A Nb-on-Al substitution in InAl$_3$As$_4$ [P-43m] (atomically ordered alloy) was studied in r2SCAN meta-GGA, where its nearest-neighbour distance d$_{NN}$ of Nb (neighbour: As), charge -1 equals 2.59 Å and its niobium displacement from the lattice site in the -1 charge state equals 0.02 Å.